DFT results

crystal, system, functional, remark, "outward translational energy of desorbed CuH (estimated, 5.276 eV recoil) [eV]", "outward translational energy of desorbed CuH (estimated, 6.09 eV recoil) [eV]", "outward translational energy of desorbed CuH (estimated, 6.425 eV recoil) [eV]", "outward translational energy of desorbed CuH (estimated, 7.317 eV recoil) [eV]"
"initially bare Cu(111), then modified (added H: 4.6 per nm²)", "recoil ejection of CuH from the surface, kick along the outward normal to the group CuH as a whole with ligands that it shared with its neighbours, which has 9 Cu-Cu, 1 Cu-H and 2 H-Cu bonds to the surface and whose Cu lies 0.91 Å below the highest atom, 0.66 nm² cell at 0 K", r2SCAN molecular dynamics, not checked against measurements, 0.29, 1.17, 1.42, 1.34